orthorhombic As2MgNaRbZn (Pmm2) was studied in PBE0-1/3, where its computed Eg equals 2.0 eV.
trigonal HfTi3Zn2 (P-3m1) was studied in r2SCAN, where its average DOS within approximately ±0.2 eV of the Fermi level equals 0.577 states/eV per atom, its spin polarization ratio near the Fermi energy equals 0.72 % and its maximum atom-resolved spin moment equals 1.149 μB.